{"formula": "amorphous SiO2 with 4.1 OH per nm²", "case": "etch step (*O)2SiF2 + PF3(g) → (*O)SiF3 + *OPF2 (PF3 breaking the Si-O back bond; once the site has reacted with 1 HF), at the Si that starts bonded to F at 1.57, F at 1.58, O at 1.60 and O at 1.61 Å, whose 1.61 Å bond breaks, 1.45 nm² cell", "xc": "transition-state theory on HSE06-D3(BJ)//r2SCAN+rVV10", "remark": "r2SCAN+rVV10 missed its lab check on barriers; one patch of a glass that a learned potential made; one site of one small amorphous model; the surface is metastable, as it has a lower form", "log10 of the rate of crossing the barrier in s⁻¹ (from the gas at 1 Torr, per free site, 25 °C)": -27.5, "log10 of the rate of crossing the barrier in s⁻¹ (from the gas at 1 Torr, per free site, 250 °C)": -15.4, "log10 of the rate of crossing the barrier in s⁻¹ (from the gas at 1 Torr, per free site, 600 °C)": -8.7, "log10 of the rate constant of crossing the barrier in s⁻¹ (from the adsorbed state, 25 °C)": -25.8, "log10 of the rate constant of crossing the barrier in s⁻¹ (from the adsorbed state, 250 °C)": -9.9, "log10 of the rate constant of crossing the barrier in s⁻¹ (from the adsorbed state, 600 °C)": -1.5}
{"formula": "clean (110) facet of Mo", "case": "reaction MoOCl4 → MoCl4* + O* at a full inhibitor layer of aniline (bound by aniline → C6H6N* + ½ H2; 2.6 per nm²), cell footprint 1.54 nm², gas pressure set to 10 Pa", "xc": "transition-state theory on rev-vdW-DF2//r2SCAN+rVV10", "remark": "not checked against measurements; each molecule is taken to wait as the bound ion; from a constrained structure, not a true saddle; the adsorbed precursor is ionized, so this holds only at about one per cell; with estimated vibrations", "Arrhenius activation energy of the reaction from the adsorbed state (400 °C) [eV]": 1.71, "log10 of the rate constant of the reaction from the adsorbed state in s⁻¹ (400 °C)": -0.6, "log10 of the forward rate per site in s⁻¹, ignoring the reverse reaction (400 °C)": -0.6}
{"formula": "atomic H adsorbed on bare monoclinic ZrO2(-111)", "case": "coverage 0.75 per nm²", "xc": "rev-vdW-DF2//r2SCAN+rVV10", "remark": "not checked against measurements; a self-trapped state could be lower; the gap nearly closes, so it's sensitive to the cell and method", "adsorption energy (negative if bound) [eV]": -1.54, "adsorption energy (against half a free H2 molecule) [eV]": 0.89}
{"formula": "the reaction CHCHCHC* → CCHCHC* + H* on Ir(111)", "xc": "optB88-vdW//rev-vdW-DF2", "remark": "the same calculation in rev-vdW-DF2 missed its lab check", "activation barrier from the adsorbed reactant [eV]": 0.43}
{"formula": "an isolated pair of neutral Cr and As atoms", "case": "lowest electronic state found, relative to the separate atoms", "xc": "scalar-relativistic MP2", "remark": "not checked against measurements", "interaction energy (0.4 Å apart) [eV]": 2609.8, "interaction energy (0.45 Å apart) [eV]": 1806.8, "interaction energy (0.5 Å apart) [eV]": 1287.2, "interaction energy (0.6 Å apart) [eV]": 711.3, "interaction energy (0.7 Å apart) [eV]": 428.1, "interaction energy (0.8 Å apart) [eV]": 266.5}
{"formula": "insertion reaction SiH2Cl2 + SiCl2 → SiH2ClSiCl3 in the gas phase", "xc": "transition-state theory with Eckart tunneling on ωB97M-V//ωB97X-D3(BJ)", "remark": "this method missed its lab check on rates; may be far slower at low pressure", "log10 of the reaction probability per collision (100 °C, high-pressure limit)": -12.4, "log10 of the reaction probability per collision (200 °C, high-pressure limit)": -10.9, "log10 of the reaction probability per collision (300 °C, high-pressure limit)": -9.9, "log10 of the reaction probability per collision (400 °C, high-pressure limit)": -9.2}
{"formula": "diamond cubic Si", "sg": "Fd-3m", "case": "interstitial H next to interstitial H, in its lowest form at each charge", "xc": "HSE06 hybrid DFT", "lowest principal value of the elastic dipole (positive if it expands the crystal) (charge 0) [eV]": 2.7, "middle principal value of the elastic dipole (positive if it expands the crystal) (charge 0) [eV]": 3.1, "highest principal value of the elastic dipole (positive if it expands the crystal) (charge 0) [eV]": 3.1}
{"formula": "a bilayer of WSSe (S-W-Se from the bottom) on WSe2 in AbA BcB stacking", "case": "sites lettered from the bottom, anions in capitals, strained to a common lattice", "xc": "optB86b-vdW", "remark": "not checked against measurements", "valence band maximum relative to the vacuum above [eV]": -4.659, "conduction band minimum relative to the vacuum above [eV]": -3.628}
{"formula": "gas-phase dissociation GaMe2(NH3)⁺ → GaMe2⁺ + NH3", "xc": "ωB97M-V//ωB97X-D3(BJ)", "remark": "not checked against measurements", "dissociation energy at 0 K [eV]": 1.54}
{"formula": "polar orthorhombic (Pca21) ZrO2 with La on 6.25% of the cation sites and W on 3.12% of the cation sites", "case": "stress-free, one quasi-random Zr29La2WO64 cell, single domain, axis 1 the long one and 3 along the polarization as counted from fluorite", "xc": "r2SCAN meta-GGA", "remark": "not checked against measurements", "piezoelectric constant d33 [pm/V]": -2.1, "piezoelectric constant d31 [pm/V]": -7.3, "piezoelectric constant d32 [pm/V]": -3.0, "piezoelectric constant d15 [pm/V]": -6.0, "piezoelectric constant d24 [pm/V]": 9.2, "piezoelectric constant d33,f of a clamped film (along c) [pm/V]": -4.78}
{"formula": "β-Si3N4(0001) with 6.0 NH2/nm² and 6.0 NH/nm²", "case": "band of the antisymmetric N-C stretch of CH3 bonded to N (mixed with the rock of CH3 bonded to N; one mode per cell) at the reacting site after the step N-H* + HfCp(NMe2)3 → N-Hf(C5H5)(NMe2)2* + HNMe2, 1.5 nm² surface cell", "xc": "GGA-PBEsol", "remark": "not checked against measurements; the product may have lower forms; rough, from few k-points", "infrared intensity (per cell, summed over both in-plane directions) [km/mol]": 21}
{"formula": "surface reaction AlH(CH3)2* + RuCl2(CO)3* ⟶ AlH(CH3)2Cl* + RuCl(CO)3* on the Al-terminated RuAl(100) slab", "xc": "harmonic transition-state theory on rev-vdW-DF2", "remark": "this method missed its lab check on barriers; close to its periodic image, so may depend on the cell's size; only an estimate, as no saddle converged", "log10 of the forward rate constant in s⁻¹ (200 °C, per site at unit coverages)": 11.4, "log10 of the forward rate constant in s⁻¹ (300 °C, per site at unit coverages)": 11.8, "log10 of the forward rate constant in s⁻¹ (400 °C, per site at unit coverages)": 12.0, "log10 of the backward rate constant in s⁻¹ (300 °C, per site at unit coverages)": 5.6}